hydrogen-terminated Si(110) surface, those unreacted Si-H bonds that were held in place (9 per cell) around the step H* + H* → H2(g) (at two bonded surface atoms (Si-H and Ge-H)), 1.3 nm² cell by finite-field PBEsol (remark: not checked against measurements; each bond is taken as a local mode) => summed infrared intensity of their stretches (before the step, field normal to the surface) 69 km/mol